DFT results

When MgCd3O4 [Cm] is calculated with SevenNet-l3i5 (machine-learned potential), the formation enthalpy is -1.39 eV/atom.
When TiMo3N4 [P-6m2] is calculated with PET-MAD-S 1.6 (machine-learned potential), the formation enthalpy is -0.85 eV/atom.